MoTe4Br, two-dimensional (2D) nanosheet, +1% in-plane uniaxial strain perpendicular to the shortest lattice vector / DFT-r2SCAN / energy relative to the unstrained structure 0.084 meV per atom / 2D uniaxial stress σ (positive in tension) 0.066 N/m
HfTa5Ti4Si6 (Amm2) / SevenNet-l3i5 (machine-learned potential) / ΔEf -0.73 eV atom⁻¹
BiSi3 (No. 229) / SevenNet-0 (machine-learned potential) / volume per atom 20.8 Å3/atom
SnGeSiN4 (No. 6), -0.5% strain applied along the [100] axis / PBE+D3(BJ) / average electron effective mass 0.30 m0